PPbPd$_5$ (P4/mmm, #123); LAK; volume: 17.4 Å³ per atom
Ga$_4$Pd$_2$Sc$_3$ (P$\bar{6}$, #174); hybrid DFT (HSE06); volume: 17.4 Å³ per atom